| formula | system | theory | remark | isotropic component of the boron-11 hyperfine interaction [MHz] | ¹¹B anisotropic hyperfine constant b (A∥ = a + 2b) [MHz] |
|---|---|---|---|---|---|
| hexagonal boron nitride | vacancy–Be complex (Vac_B–Be_B), at the measured lattice, charge -1, spin 1/2, about C1 symmetry, nucleus: B with 3 N at 1.39 to 1.44 Å, 1.41 Å from the atom with the most spin | hybrid DFT (HSE06) | in a test radical the isotropic part was over 25% off the all-electron value | -12.2 | 5.83 |